Simulation summary

scandium gallium oxide (Sc4Ga2O) [Fd-3m, #227] (temperature: 300) was studied in Boltzmann equation in PET-OMat, on a structure that the potential relaxed and DFT didn't (remark: without scattering by electrons or spins; metallic, and in good metals electrons carry most of the heat; the lattice part leaves out scattering by electrons, so may be too high), where its mean lattice thermal conductivity κL at 300 K (BTE, machine learning potential) equals 1.44 W/mK, its phonon thermal conductivity in the direction of highest conductivity at 300 K from Boltzmann transport calculations with an ML potential equals 1.44 W/mK, its lattice thermal conductivity along the least conductive direction at 300 K (BTE, machine-learned potential) equals 1.44 W/mK, its lattice thermal conductivity anisotropy ratio κ_max/κ_min at 300 K (BTE, machine-learned potential) equals 1.00, its direction-averaged LTC in the isotopically pure limit at 300 K (MLP-based phonon BTE) equals 1.44 W/mK and its κ_lat (a axis, 300 K, MLIP-BTE) equals 1.44 W/mK.
Within Boltzmann equation in PET-MAD, on a structure that the potential relaxed and DFT didn't, orthorhombic magnesium germanium nitride (temperature: 300) is found to have a mean lattice thermal conductivity κL at 300 K (BTE, machine learning potential) of 63.39 W/mK, a phonon thermal conductivity in the direction of highest conductivity at 300 K from Boltzmann transport calculations with an ML potential of 67.98 W/mK, a lattice thermal conductivity along the least conductive direction at 300 K (BTE, machine-learned potential) of 60.30 W/mK, a lattice thermal conductivity anisotropy ratio κ_max/κ_min at 300 K (BTE, machine-learned potential) of 1.13, a direction-averaged LTC in the isotopically pure limit at 300 K (MLP-based phonon BTE) of 69.69 W/mK and a mean relative phonon linewidth at 300 K (BTE, machine-learning potential) of 0.40 %.
Within Boltzmann equation in PET-OMat, on a structure that the potential relaxed and DFT didn't, neodymium tin telluride (Nd2SnTe) [I41/amd, #141] (temperature: 300) (remark: without scattering by electrons; metallic, and in good metals electrons carry most of the heat; the lattice part leaves out scattering by electrons, so may be too high) is found to have a mean lattice thermal conductivity κL at 300 K (BTE, machine learning potential) of 17.75 W/mK, a phonon thermal conductivity in the direction of highest conductivity at 300 K from Boltzmann transport calculations with an ML potential of 19.65 W/mK, a lattice thermal conductivity along the least conductive direction at 300 K (BTE, machine-learned potential) of 13.95 W/mK, a lattice thermal conductivity anisotropy ratio κ_max/κ_min at 300 K (BTE, machine-learned potential) of 1.41, a direction-averaged LTC in the isotopically pure limit at 300 K (MLP-based phonon BTE) of 18.78 W/mK and a κ_lat (a axis, 300 K, MLIP-BTE) of 19.65 W/mK.
Within Boltzmann equation in PET-MAD, on a structure that the potential relaxed and DFT didn't, yttrium magnesium selenide (Y2MgSe4) [Pnma, #62] (temperature: 300) is found to have a mean lattice thermal conductivity κL at 300 K (BTE, machine learning potential) of 2.69 W/mK, a phonon thermal conductivity in the direction of highest conductivity at 300 K from Boltzmann transport calculations with an ML potential of 3.01 W/mK, a lattice thermal conductivity along the least conductive direction at 300 K (BTE, machine-learned potential) of 2.07 W/mK, a lattice thermal conductivity anisotropy ratio κ_max/κ_min at 300 K (BTE, machine-learned potential) of 1.45, a direction-averaged LTC in the isotopically pure limit at 300 K (MLP-based phonon BTE) of 2.72 W/mK and a mean relative phonon linewidth at 300 K (BTE, machine-learning potential) of 1.52 %.